Calculated properties

According to PBE, HfZrGeSiO8 (I-4) has an E_mix (ref. Hf2GeSiO8 and Zr2GeSiO8, both I-4) of 0.327 meV/atom.